Simulation summary

Formula  Space group  Functional  HSE06 band gap including spin-orbit coupling [eV]  HSE06 spin splitting at the valence band maximum [meV]  Conduction-band-edge spin splitting calculated with HSE06 [meV]  Valley splitting at the valence band maximum (HSE06) [meV]  HSE06 lowest direct band gap minus fundamental band gap, both including spin–orbit coupling [eV]
As<sub>2</sub>Hg<sub>3</sub>S<sub>12</sub>W<sub>7</sub>  P-6, no. 174  HSE06 with spin-orbit coupling  1.38  503  21  503  0.00
BaO<sub>8</sub>PbW<sub>2</sub>  I-4, no. 82  HSE06 with spin-orbit coupling  4.57  54  148  54  0.32